Compound & Space group & Case & Method & Calculated gap between filled and empty levels [eV] \\
\hline
SnGe6Si9 & Pm, #6 & point defect H_i⁰, 32-atom cell & r2SCAN+SOC & 0.000 \\
Ta3Al2C & P4132 & Pb substituting for Al, 1 in 8 & N12 & 0.000 \\